Simulation summary

formula & space group & functional & largest longitudinal e [C/m²] & largest longitudinal d [pC/N] & largest shear d [pC/N] & size of hydrostatic d [pC/N] & largest longitudinal g [mV m/N] & largest thickness coupling k2 [%] \\
\hline
ordered W₀.₅Mo₀.₅Se₂ & P6̄m2 & r²SCAN+rVV10 and r²SCAN & 0.09 & 0.6 & 1.2 & 0.0 & 4.3 & 0.0 \\
InYBa₂Se₅ & Cmc2₁ & r²SCAN+rVV10 and r²SCAN & 0.21 & 4.5 & 7.1 & 3.7 & 38.7 & 0.6 \\
BaB₂S₄ & Cc & r2SCAN & 0.38 & 22.9 & 30.2 & 7.8 & 269 & 5.3 \\
AlInZnSe₄ & I4̄ & r²SCAN+rVV10 and r²SCAN & 0.20 & 3.0 & 5.2 & 0.0 & 35.7 & 0.5 \\
aluminate sodalite Al₆Cd₄O₁₂Te & - & r2SCAN & 0.25 & 3.0 & 5.2 & 0.0 & 47.2 & 0.6 \\
Fe₄DyBaO₇ & P1 & r²SCAN+U and HSE06 & 1.58 & 16.7 & 35.5 & 3.8 & 81.7 & 7.2 \\
CdZnSeS & P3m1 & r2SCAN & 0.25 & 5.7 & 10.2 & 0.9 & 69.4 & 0.9 \\
WNiDyNaO₆ & P2₁ & r²SCAN+U and HSE06 & 0.67 & 3.1 & 6.8 & 3.1 & 23.6 & 1.3 \\